crystal  system  theory  remark  ΔE$_{ads}$ (negative means binding) [eV]
Hf(OiPr)4 adsorbed on hydroxylated α-Al2O3(0001), with 15.3 bridging OH per nm²  coverage 0.73 per nm², intact  HSE06-D3//r²SCAN+rVV10  not checked against measurements; counts from the monomer, though the vapour can be largely dimers  -2.31